At the PBEsol+SOC level, PrAuSn (P63mc) shows an electronic density of states near the Fermi level (within about 0.2 eV) of 2.399 states/eV per atom, a largest local magnetic moment (spin contribution) of 1.941 μ_B and a maximum absolute site-resolved orbital moment m_orb of 1.782 μ_B.
According to MN15-L, L12 TiCo3 (Pm-3m) (-3.6% biaxial strain in the (111) plane) (remark: doubtful) has an electronic density of states near the Fermi level (within about 0.2 eV) of 0.798 states/eV per atom, a mean magnitude of the group velocity on the Fermi surface of 2.994 10⁵ m/s, a spin polarization near the Fermi level of -87.77 % and a largest local magnetic moment (spin contribution) of 1.409 μ_B.